DFT results

[r2SCAN+D4] In3GaSe4 (Pm), sheet, 1 layer (remark: doubtful): E_vac − E_VBM = 6.31 eV
[RPBE] wurtzite BN(10-10) surface, 13.2 Å thick film (remark: doubtful: it includes the strain energy of another functional's geometry): surface energy σ = 2.04 J m-2
[r2SCAN+rVV10] Ga3AsSb2 (P3m1, #156) (remark: doubtful): density of states N(E) averaged over approximately EF ± 0.4 eV = 0.038 states/eV per atom
[DFT (LDA)] PtNi5(110) surface (Pmmm, #47), 8.4 Å thick film: total magnetic moment per atom = 0.63 μB per atom
[DFT (PBE)] ordered In0.2Ga0.2Al0.6As(11-20) surface (R3m, #160), 8.2 Å thick film: surface energy σ = 0.57 J m-2
[DFT (PBEsol)] B20 NiSi (P213), (110) surface, 9.5 Å film: workfunction = 4.77 eV; vs measured: NiSi (Pnma): work function = 4.82 eV
[DFT (PBEsol)] MoGeSi (Fdd2): volume per atom = 14.1 Å³ per atom
[SevenNet-0 (machine-learned potential)] Fe3Sn (Fm-3m): lowest optical phonon frequency at Γ (imaginary shown as negative) = 115.7 1/cm